First-principles data

With optB86b-vdW, we obtain for Hf3Zr3As3P2N (No. 8) (remark: doubtful: it includes the strain energy of another functional's geometry) an enthalpy of mixing ΔH_mix from the R3m end members HfZrAsP and HfZrAsN of 42.94 meV/atom.